First-principles data

Calculations on Ca on Al's site next to a vacancy of N in wurtzite AlN (P63mc) (charge 0) with DFT (r2SCAN) (remark: such values missed their lab check) yield a nitrogen 1s initial-state chemical shift in binding energy, referenced to the perfect lattice and averaged over the 2 atoms in the lower-valued of 2 distinct sets lying 2.7 Å from the centre of the defect of -0.95 eV, an initial-state N 1s core-level binding energy shift relative to the pristine crystal for an atom 2.7 Å from the defect center (higher value of 2 inequivalent site types at that distance) of -0.74 eV, an initial-state N 1s BE shift vs. pristine bulk (one atom, 2.8 Å from defect center) of 0.57 eV, an average change in nitrogen 1s binding energy from its perfect-crystal value for 4 atoms 3.2 Å from the defect center (initial-state approximation) of 0.32 eV and an average change in nitrogen 1s binding energy from its perfect-crystal value for 2 atoms 3.6 Å from the defect center (initial-state approximation) of 0.28 eV. With DFT (r2SCAN), we obtain for a P–Hf defect pair (P$_{Si}$–Hf$_{Si}$) in β-N$_{4}$Si$_{3}$ (charge state -3) (remark: such values missed their lab check) an initial-state N 1s BE shift vs. pristine bulk (one atom, 1.8 Å from defect center) of -3.45 eV, an initial-state N 1s BE shift vs. pristine bulk (one atom, 2.0 Å from defect center) of -0.61 eV, a nitrogen 1s initial-state core-level shift (CLS) in binding energy with respect to the pristine crystal, for the one atom with the lower value among 2 inequivalent types 2.4 Å from the center of the defect of -2.24 eV, an initial-state N 1s core-level binding energy shift relative to the pristine crystal for an atom 2.4 Å from the defect center (higher value of 2 inequivalent site types at that distance) of -2.16 eV, an initial-state Si 2p BE shift vs. pristine bulk (one atom, 2.7 Å from defect center) of -1.61 eV and an initial-state N 1s BE shift vs. pristine bulk (one atom, 2.7 Å from defect center) of -1.14 eV. With DFT (r2SCAN), we obtain for a H–C defect pair (H$_{i}$–C$_{N}$) in h-BN (expt. lattice, Q = 0) (remark: such values missed their lab check) an average change in nitrogen 1s binding energy from its perfect-crystal value for 6 atoms 2.7 Å from the defect center (initial-state approximation) of -0.10 eV and an average change in nitrogen 1s binding energy from its perfect-crystal value for 3 atoms 3.0 Å from the defect center (initial-state approximation) of 0.09 eV. Calculations on an In–Be defect pair (In$_{Ga}$–Be$_{Ga}$) in wurtzite GaN (P6$_{3}$mc, No. 186) (charge state -1) with DFT (r2SCAN) (remark: such values missed their lab check) yield an initial-state N 1s BE shift vs. pristine bulk (one atom, 1.1 Å from defect center) of -0.97 eV, an average change in nitrogen 1s binding energy from its perfect-crystal value for 2 atoms 2.4 Å from the defect center (initial-state approximation) of -0.82 eV, an average change in nitrogen 1s binding energy from its perfect-crystal value for 2 atoms 2.7 Å from the defect center (initial-state approximation) of -0.52 eV, an initial-state N 1s BE shift vs. pristine bulk (one atom, 3.2 Å from defect center) of -0.88 eV, an initial-state N 1s BE shift vs. pristine bulk (one atom, 3.5 Å from defect center) of -0.44 eV and an initial-state N 1s BE shift vs. pristine bulk (one atom, 3.6 Å from defect center) of -0.50 eV.